formula	symmetry	case	theory	remark	formation energy [eV]
InGa₆AlSb₈	P1, no. 1	v_Ga× (site 1 of 6), 32-atom cell, from the pure elements	LDA	doubtful: it includes the strain energy of another functional's geometry	2.20
Ti₃VGe₄Si₄	C2, no. 5	Va_Ge× (next to 3 Ge, 2 Si, 2 Ti and 3 V), 36-atom cell, from the pure elements	SOGGA11	doubtful: it includes the strain energy of another functional's geometry	1.07
HfCoNi₄	F4̄3m, no. 216	v_Co×, 24-atom cell, from the pure elements	HSE06	doubtful: it includes the strain energy of another functional's geometry	1.96
TaSiTe	P4/nmm, no. 129	Si_Ta×, 24-atom cell, from the pure elements	rVV10	-	2.64
K2PdSe2	Immm	neutral Se-on-Pd antisite, 35-atom cell, from the pure elements	HSE06	-	1.28
Zr2TaGe2	P4/mbm	neutral Ge-on-Zr antisite, 40-atom cell, from the pure elements	r²SCAN	-	4.14
NaRaIrH₆	F4̄3m, no. 216	v_Ra×, 36-atom cell, from the pure elements	PBEsol+D3(BJ)-ATM	-	8.39
In₂Ga₄P₃Sb₃	P3m1, no. 156	v_In× (next to 3 P and 1 Sb), 48-atom cell, from the pure elements	SevenNet-0 (machine-learned potential)	-	2.08
LaY₂Cu₂Al₇	C2/m, no. 12	Cuᵢ×, 36-atom cell, from the pure elements	SOGGA	doubtful: it includes the strain energy of another functional's geometry	2.07
HfCr₃Ge₂	P6₃/mmc, no. 194	v_Cr× (7-fold site), 36-atom cell, from the pure elements	PET-OMat-S (machine-learned potential)	-	0.09
Sr₂ZnGa₄Ge₃	P4̄m2, no. 115	Zn_Ge× (5-fold site), 30-atom cell, from the pure elements	r²SCAN	doubtful	-0.06
La₂ScPt₃Si₄	P4̄m2, no. 115	Sc_Pt× (4-fold site), 30-atom cell, from the pure elements	PBEsol	-	1.79
Ba₄Au₃Al	Pmm2, no. 25	v_Ba× (site 4 of 4), 32-atom cell, from the pure elements	r2SCAN+SOC	doubtful: it includes the strain energy of another functional's geometry	1.80
NaLiNb₂Se₄	P3̄m1, no. 164	v_Na×, 32-atom cell, from the pure elements	SevenNet-l3i5 (machine-learned potential)	-	0.96
SrNi₆P₂	P4/mmm, no. 123	v_Ni× (12-fold site), 36-atom cell, from the pure elements	r²SCAN	-	1.04
CoPtNi₃Al₃	P4mm, no. 99	v_Co×, 32-atom cell, from the pure elements	optB88-vdW	doubtful: it includes the strain energy of another functional's geometry	0.98